1. Y6P3TeSe2 in C2/m: DFT (r2SCAN) mean distance between the yttrium site and the 6 closest atoms 2.902 Å
2. yttrium orthovanadate in P2/c: hybrid DFT (HSE06) mean distance between the yttrium site and the 6 closest atoms 2.370 Å
3. InYRbCsO4 in P2/m: DFT (r2SCAN) mean distance between the yttrium site and the 6 closest atoms 2.311 Å